Computed values

1. YCo(BO<sub>3</sub>)<sub>2</sub> (#13): r2SCAN+U density 4.24 g/cm³
2. Zn<sub>5</sub>N<sub>3</sub> (#148): r²SCAN density 6.38 g/cm³, energy above competing phases 75 meV/atom, cohesive energy 2.67 eV/atom, states at Fermi level 0.16 per eV per atom
3. AlVSeS<sub>3</sub> (#11): r2SCAN+rVV10 density 3.19 g/cm³, energy above competing phases 191 meV/atom, cohesive energy 4.29 eV/atom
4. ZnMoO<sub>3</sub> (#167): r2SCAN+U density 6.23 g/cm³, energy above competing phases 87 meV/atom
5. HfFe<sub>2</sub>Pt<sub>5</sub> (#139): r²SCAN density 17.45 g/cm³, energy above competing phases 46 meV/atom, cohesive energy 6.21 eV/atom, states at Fermi level 0.53 per eV per atom
6. Co3MnF12 (P-1): r2SCAN+U density 4.00 g/cm³, energy above competing phases 2 meV/atom
7. MnFe3PdB4 (P42mc): r²SCAN density 7.56 g/cm³, energy above competing phases 67 meV/atom, cohesive energy 5.38 eV/atom, states at Fermi level 0.41 per eV per atom
8. CsOsO4 (I41/a): r²SCAN density 5.00 g/cm³, energy above competing phases 8 meV/atom, cohesive energy 4.71 eV/atom
9. RbCuCoO<sub>2</sub> (#69): r2SCAN+U density 4.53 g/cm³, energy above competing phases 71 meV/atom
10. Al2WMoO4Cl8 (C2/m): r2SCAN+U+rVV10 density 3.79 g/cm³, energy above competing phases 78 meV/atom
11. Zr4C3 (R-3m): r²SCAN density 6.36 g/cm³, energy above competing phases 36 meV/atom, cohesive energy 7.41 eV/atom, states at Fermi level 0.46 per eV per atom
12. LiRuO<sub>3</sub> (#161): r²SCAN density 5.29 g/cm³, cohesive energy 4.70 eV/atom